DFT results

Calculations on rhombohedral BeZrCTe in No. 160 with PBEsol yield a DOS within ~0.2 eV of EF of 0.697 states/eV per atom and a ⟨vF⟩ of 3.769 10⁵ m/s. Calculations on hexagonal Ni3Sb in No. 194 with WC+SOC yield a DOS within ~0.2 eV of EF of 0.779 states/eV per atom. With MS2, we obtain for a sheet of WReSe4 a DOS within ~0.2 eV of EF of 0.409 states/eV per atom. With LDA (VWN), we obtain for monoclinic Co3Fe2 in No. 12 a DOS within ~0.2 eV of EF of 1.401 states/eV per atom, a spin polarisation in the vicinity of the Fermi level of -7.81 % and a largest local spin magnetic moment μ_spin of 2.325 μ_B. With PBE, we obtain for tetragonal NaSb in No. 123 a DOS within ~0.2 eV of EF of 0.329 states/eV per atom and a ⟨vF⟩ of 11.29 10⁵ m/s. With LDA, we obtain for rhombohedral Pt3NiAl4 in No. 146 (under biaxial strain of +1% in the (0001) plane) a DOS within ~0.2 eV of EF of 0.190 states/eV per atom, a strain energy Es of 2.790 meV per atom and a half-trace of the in-plane stress tensor (compression negative) of 3.215 GPa. Calculations on trigonal NiCuAl3 in No. 156 with PBEsol yield a DOS within ~0.2 eV of EF of 0.198 states/eV per atom, an intraband plasma frequency ωp (isotropic average) of 5.713 eV, an in-plane Drude plasma frequency of 6.016 eV, a bare c-axis plasma frequency ωp,c of 5.053 eV, an orientation-averaged ρλ product of 14.33 10⁻¹⁶ Ω m² and a ρλ perpendicular to the c-axis of 13.02 10⁻¹⁶ Ω m². Calculations on hexagonal BaCuP in No. 194 (+1% strain along the [0001] axis, no transverse cell relaxation) with PBE yield a DOS within ~0.2 eV of EF of 0.219 states/eV per atom.